At the WC level, orthorhombic V5Pt (Cmmm) shows a DOS near EF (about ±0.2 eV) of 0.744 states/eV per atom. According to DFT (PBEsol), cubic Pd2P (Fm-3m) has a DOS near EF (about ±0.2 eV) of 0.683 states/eV per atom, an average electron speed at the Fermi level of 5.666 10⁵ m/s, a modulus of rigidity (Hill average) of 41.09 GPa, a Young's modulus (Voigt–Reuss–Hill average) of 114.7 GPa, an elastic stiffness constant C11 of 231.4 GPa and an elastic stiffness constant C12 of 158.2 GPa. At the DFT (PBEsol) level, tetragonal Pb4PBiO (I4mm) (in the unit cell of Ba4PBiO) shows a DOS near EF (about ±0.2 eV) of 0.139 states/eV per atom. According to HSE06 hybrid DFT, rhombohedral Sc4Au3 (R-3m) has a DOS near EF (about ±0.2 eV) of 0.709 states/eV per atom.